Simulation summary

cubic Laves phase TiCo2, niobium on the titanium site (Nb_Ti), 1 in 8; r2SCAN+rVV10; substitution energy: 0.48 eV
rock-salt YP in Fm-3m, Te substituting for P, 1 in 16; WC (remark: doubtful: it includes the strain energy of another functional's geometry); substitution energy: 0.28 eV
BaScO3 in Pm-3m, indium on the scandium site (In_Sc), 1 in 8; TM (remark: doubtful: it includes the strain energy of another functional's geometry); substitution energy: 4.93 eV
Nb9Mo7 in Pm-3m, chromium on the molybdenum site (Cr_Mo) (site 2 of 3), 1 in 14; HSE06; substitution energy: 1.57 eV
LaScNi4 in F-43m, hafnium on the scandium site (Hf_Sc), 1 in 4; r2SCAN+rVV10; substitution energy: 0.52 eV
HfGeSe in P4/nmm, chlorine on the selenium site (Cl_Se), 1 in 16; r2SCAN (remark: doubtful); substitution energy: 0.51 eV
Ti4GaC2As in P-6m2, niobium on the titanium site (Nb_Ti) (site 2 of 2), 1 in 16; PET-MAD-S 1.6 (machine-learned potential); substitution energy: 0.34 eV
TaPdCu4 in F-43m, silver on the palladium site (Ag_Pd), 1 in 4; r2SCAN+SOC; substitution energy: 1.21 eV
Hf3Ni4Ge2Si2 in C2/m, gallium on the silicon site (Ga_Si), 1 in 6; PBEsol; substitution energy: 0.94 eV
ThSi2-type YSi2 in I4_1/amd, arsenic on the silicon site (As_Si), 1 in 20; MACE-MPA-0 (machine-learned potential); substitution energy: 0.07 eV
TaNi4Cu in F-43m, palladium on the nickel site (Pd_Ni), 1 in 16; SevenNet-0 (machine-learned potential); substitution energy: 0.01 eV
MgV2O4 in I4_1/amd, aluminum on the magnesium site (Al_Mg), 1 in 4; HSE06 (remark: not the ground state; doubtful: it includes the strain energy of another functional's geometry); substitution energy: -0.24 eV